First-principles data

O5TaV (space group P4/n) / r2SCAN meta-GGA / formation energy: -2.81 eV atom⁻¹
Bi3SbTe6 (space group P2_1/m) / r2SCAN+rVV10 / formation energy: -0.19 eV atom⁻¹